First-principles data

ordered AlAs0.5Sb0.5 (Pmc21); r2SCAN+D3(BJ) (remark: doubtful: it includes the strain energy of another functional's geometry); formation energy from the elements: -0.37 eV/atom
BiSb3Se2Te4 (Pm); TM (remark: doubtful: it includes the strain energy of another functional's geometry); formation energy from the elements: -0.23 eV/atom
Sr2NH (Fd-3m); DFT (LDA); formation energy from the elements: -0.87 eV/atom
Sc2Ag2Ti2Se7S (Cm); PET-OMAD-S (machine-learned potential); formation energy from the elements: -1.11 eV/atom
MgCdSSe (Pmc21); DFT-PBEsol; formation energy from the elements: -0.95 eV/atom
LaRuIrGa2 (I-4m2); vdW-DF-cx (remark: doubtful: it includes the strain energy of another functional's geometry); formation energy from the elements: -0.54 eV/atom
Ca3Pt3Ni2PdGe6 (F222); MACE-MPA-0 (machine-learned potential); formation energy from the elements: -0.68 eV/atom
CmCd3O4 (Pm-3m); DFT-PBEsol; formation energy from the elements: -1.54 eV/atom
Pd8CuIn2 (C2/m); SevenNet-l3i5 (machine-learned potential); formation energy from the elements: -0.31 eV/atom
SnMoPtSe6 (Cm); r2SCAN+rVV10; formation energy from the elements: -0.37 eV/atom
Sc2Cr2CSi2 (C2/m); r2SCAN-L (remark: doubtful: it includes the strain energy of another functional's geometry); formation energy from the elements: -0.56 eV/atom
ZrGe (Cmcm); DFT-PBEsol; formation energy from the elements: -0.90 eV/atom
SrCaSO (I41md); DFT-r2SCAN; formation energy from the elements: -2.62 eV/atom
GaSiO3 (P-31m); LAK; formation energy from the elements: -2.49 eV/atom
Hf3Zr2S4Se6 (Cm); rVV10; formation energy from the elements: -1.45 eV/atom
RhPt2Ni5 (I4/mmm); DFT-PBEsol; formation energy from the elements: -0.03 eV/atom
FeAl3 (P42/mnm); DFT-HSE06 (remark: doubtful: it includes the strain energy of another functional's geometry); formation energy from the elements: -0.07 eV/atom [experiment: FeAl3 (C2/m): formation enthalpy -25 kcal/mol (298 K)]
Sn2SiGe3 (I-4m2); DFT-r2SCAN; formation energy from the elements: 0.07 eV/atom
ScHf3Te8 (C2/m); optB88-vdW (remark: doubtful: it includes the strain energy of another functional's geometry); formation energy from the elements: -0.91 eV/atom
In3Ga3STe5 (Cm), sheet, 1 layer; r2SCAN+D3(BJ); formation energy from the elements: -0.39 eV/atom
ZrPd4Zn5 (P4/mmm); DFT-HSE06 (remark: doubtful: it includes the strain energy of another functional's geometry); formation energy from the elements: -0.62 eV/atom
ordered PbS0.5Te0.5 (R3m); MACE-MPA-0 (machine-learned potential); formation energy from the elements: -0.41 eV/atom
Y6AsN2S2 (C2/m); DFT-r2SCAN; formation energy from the elements: -1.82 eV/atom
CdHgZn6Se8 (P-42m); SCAN+rVV10 (remark: doubtful: it includes the strain energy of another functional's geometry); formation energy from the elements: -0.66 eV/atom
MgCd3Zn2Te6 (Cm); DFT-HSE06; formation energy from the elements: -0.65 eV/atom
Cs2RuF2Br4 (I4/mmm); DFT-r2SCAN; formation energy from the elements: -1.75 eV/atom
La3IrO7 (Cmcm); MACE-MPA-0 (machine-learned potential); formation energy from the elements: -2.81 eV/atom
Ba3IrO6 (C2/m); MACE-MPA-0 (machine-learned potential); formation energy from the elements: -2.11 eV/atom
Pd6AuZn2 (Fmmm); vdW-DF3-opt1 (remark: doubtful: it includes the strain energy of another functional's geometry); formation energy from the elements: -0.30 eV/atom
Mg2Y3Au2AgIn (Amm2); DFT-PBEsol; formation energy from the elements: -0.63 eV/atom
Ga2Se5 (C2/m); rVV10; formation energy from the elements: -0.36 eV/atom
Mg4ScTi3Rh4Pt4 (P-42m); DFT-HSE06; formation energy from the elements: -0.99 eV/atom